| formula | symmetry | system | functional | remark | result |
|---|---|---|---|---|---|
| gas-phase dissociative ionization e⁻ + GeH2Ph → GeH2 + Ph⁺ + 2 e⁻ | - | - | r2SCAN-D4//ωB97X-D3(BJ) | not checked against measurements | thermochemical threshold energy at 0 K 10.91 eV |
| tetragonal perovskite BaTiO₃ | - | Ge substitutional on Ba, with the pure elements as reservoirs | HSE06 | the perfect host is probably unstable at 0 K; not checked against measurements | formation energy with Fermi level in mid gap 4.59 eV; most stable charge with Fermi level in mid gap 2 e; formation energy with Fermi level at valence band top (charge +2) 1.22 eV; formation energy with Fermi level at valence band top (charge +1) 3.03 eV; formation energy with Fermi level at valence band top (charge 0) 4.86 eV |
| OH-terminated amorphous SiO₂ (4.1 OH nm⁻²) | - | band of the O-H stretch of OH bonded to Si (one mode per cell) at the reacting site after the step O-H* + SiH3(NiPr2) → O-SiH3* + HNiPr2, 1.5 nm² cell | rev-vdW-DF2 | not checked against measurements; one small patch, and a learned potential made the glass; the product may have lower forms | infrared intensity (per cell, field normal to the surface) 4.9 km/mol |
| gas-phase silylation TS for SiH₃N(CH₃)₂ + SiHCl₃ → CH₃N(CH₃)SiH₂SiCl₃ + H₂ | - | singlet path | ωB97X-D3(BJ) | - | magnitude of the imaginary frequency 1092 cm-1; Si-H distance (additional bond between the two reactants) 1.77 Å; Si-H Mayer bond order (additional bond between the two reactants) 0.18; total Hirshfeld charge on the first reactant's atoms 0.10 e |
| Ti(cyclo[CCHCHCHCH])Cp adsorbed on Si-terminated C49-TiSi2(021) (axes a < c < b) | - | - | rev-vdW-DF2 | - | net Bader charge on the adsorbate -0.15 e; work function change on adsorption (one adsorbate per 1.9 nm²) -0.88 eV; highest harmonic wavenumber of the adsorbate 3167 cm-1 |
| borophosphosilicate glass with three B and two P to 14 Si (modelled as Si28B6P4O75) | - | reaction Si-O + H2O → Si-OH + H-O of one molecule with one Si-O bond, at one 1.62 Å bond picked for a low transition state, with the attacked Si bonded to 4 O, and the leaving O to 2 Si at an angle of 144° to the bond | r2SCAN+rVV10 | this method missed its lab check on reaction energies; the glass is a bond-switching model | reaction energy (from the free gas and the empty glass, negative if favourable) -0.46 eV |
| 2H-WSe₂ | - | Mn interstitial | r2SCAN+rVV10 | a lower state may be missing | local moment on the Mn atom (charge 0, in its PAW sphere) 3.26 μB; local moment on the Mn atom (charge -1, in its PAW sphere) 3.01 μB |
| amorphous In-Ga-O with In:Ga = 1:1 | - | In atom (neighbours O at 2.08, 2.09, 2.10, 2.12 and 2.22 Å; nearest metal Ga at 2.88 Å; 2.6 Å from the defect) at an O vacancy (charge +1; the missing O was bonded to 3 In and 1 Ga; nearest metals Ga at 1.8 Å, In at 2.3 Å, In at 2.6 Å, In at 2.7 Å and Ga at 3.6 Å) | LAK on r2SCAN geometries | not checked against measurements; a learned potential made the glass; the isotropic part lacks core polarization; this form is never the stable one in HSE06 | isotropic ¹¹⁵In hyperfine coupling 40.1 MHz; principal ¹¹⁵In hyperfine value (smallest in size) 36.9 MHz; principal ¹¹⁵In hyperfine value (middle in size) 38.8 MHz; principal ¹¹⁵In hyperfine value (largest in size) 44.6 MHz |
| Gd- and Nb-codoped o-HfO₂ (Pca2₁), Gd at 6.25% and Nb at 6.25% of the cation sublattice | - | stress-free, one quasi-random Hf28Gd2Nb2O64 cell, single domain, axis 1 the long one and 3 along the polarization as counted from fluorite | LDA | not checked against measurements | piezoelectric constant d33 -2.9 pm/V; piezoelectric constant d31 -1.6 pm/V; piezoelectric constant d32 -1.9 pm/V; piezoelectric constant d15 -1.7 pm/V; piezoelectric constant d24 8.4 pm/V; piezoelectric constant d33,f of a clamped film (along c) -4.08 pm/V |
| Al | Fm-3m | H-H pair (interstitial H), 108-site supercell, 1.93 Å apart, sharing 3 host neighbours, one H beside 4 Al, one H beside 6 Al | r2SCAN | not checked against measurements | binding energy (positive if they attract) -0.072 eV |
| isolated neutral As–Ru diatomic system | - | lowest electronic state found, classical scattering by the repulsive part of the potential, by centre-of-mass energy | scalar-relativistic ωB97M-V | not checked against measurements | momentum-transfer cross section (at 100 eV) 4.38 Å²; momentum-transfer cross section (at 300 eV) 2.83 Å²; momentum-transfer cross section (at 1000 eV) 1.53 Å²; momentum-transfer cross section (at 3000 eV) 0.816 Å² |
| gaseous SiH3(NsBu2)⁺ | - | doublet, cation of: (di-sec-butylamino)silane (DSBAS) | ωB97X-D3(BJ) | - | Si-H distance (center to ligand) 1.469 Å; Si-N distance 1.829 Å; smallest H-Si-H angle 113 degrees; largest H-Si-H angle 114 degrees; smallest H-Si-N angle 105 degrees; largest H-Si-N angle 107 degrees |